Simulation summary

ωB97M-V//ωB97X-D3(BJ) predicts that the gas-phase ion-pair formation e⁻ + InHI → InH⁺ + I⁻ + e⁻ (remark: not checked against measurements) has a reaction threshold energy from thermochemistry at 0 K of 6.64 eV.